At the HSE06 level, Cu2CoSiS4 [Pc] (remark: not the ground state) shows a mean bond length between the Co site and its 4 nearest neighbours of 2.323 Å.